| Formula | Symmetry | System | Functional | Result |
|---|---|---|---|---|
| Cu2CdZnO4 | Pm, #6 | - | PBE | mean distance between the copper site and the 4 closest atoms 2.006 Å |
| TaSbO5 | I4mm, #107 | under 10 GPa | PBE | m_e* 1.25 mₑ |